Calculated properties

[GGA-PBEsol] ZnRhHf₄ (space group P4/mmm), +2% biaxial strain in the (001) plane: DOS within ~0.2 eV of EF = 0.620 states/eV per atom, strain energy = 8.178 meV atom⁻¹, average in-plane normal stress (+ tensile, − compressive) = 3.626 GPa
[LDA] Al₆RhTi (space group P4/mmm): DOS within ~0.2 eV of EF = 0.281 states/eV per atom